Task: estimate the DFT (PBEsol) result for PbCdSnTe3 [Imm2].
Answer: cell volume per atom 30.5 Å3/atom